Calculated properties

| crystal | symmetry | case | functional | remark | result |
|---|---|---|---|---|---|
| SrCaTi2O6 | R3 | - | r2SCAN, under hydrostatic pressure | - | bulk modulus under hydrostatic pressure 145 GPa |
| monoclinic CaNbO3(OH) | Pc, no. 7 | - | HSE06 | - | calculated band gap 4.27 eV |
| matlockite-type barium fluorochloride | - | - | HSE06 | - | calculated Eg^dir 6.83 eV |
| rhombohedral Be3Al3C3N | R3m, no. 160 | - | r2SCAN | - | average volume per atom 9.2 A^3/atom |
| hexagonal DyPd2Sn | P6_3/mmc, no. 194 | - | r2SCAN | 4f moments left out | magnetic moment per atom 0.00 μ_B/atom |
| rhombohedral Co3NbO6 | R3, no. 146 | - | r2SCAN+rVV10 | - | average volume per atom 9.9 A^3/atom |
| rhombohedral InGaAl2Sb4 | R3m, no. 160 | start: r²SCAN | GW (G0W0@r2SCAN) | - | calculated band gap 0.85 eV |
| hexagonal Zr2TlN | P6_3/mmc, no. 194 | - | PBEsol | - | bulk resistivity at room temperature 34.5 μΩ·cm |